Simulation summary

We ran DFT (PBE) on Co2Cu (I4/mmm) and found that its net spin moment is 1.06 Bohr magnetons per atom.
We ran PBE+U on TiFeAgO₄ (Imma) and found that its net spin moment is 0.00 Bohr magnetons per atom.
When TaTi₃O₈ (P2/m) (cell parameters taken from Ti₃VO₈) is calculated with DFT (LDA), the net spin moment is 0.00 Bohr magnetons per atom.
When TaFeO₂Se₂ (P2/m) (uniaxially strained by -1.5% along [001]) is calculated with DFT (PBEsol), the net spin moment is 0.00 Bohr magnetons per atom.
When ordered CoHg₀.₅Cd₀.₅ (Fm3̄m) is calculated with DFT (PBEsol) (remark: not the ground state), the net spin moment is 0.00 Bohr magnetons per atom.
We ran DFT (PBEsol) on AlBi2FeO6 (R3) and found that its net spin moment is 0.50 Bohr magnetons per atom.
We ran DFT (r2SCAN) on Ni₃Ca₂SrO₆ (Cmmm) and found that its net spin moment is 0.21 Bohr magnetons per atom.
When beta-MnO2 (P42/mnm) (+1% uniaxial strain along [001]) is calculated with DFT (PBEsol), the net spin moment is 0.00 Bohr magnetons per atom.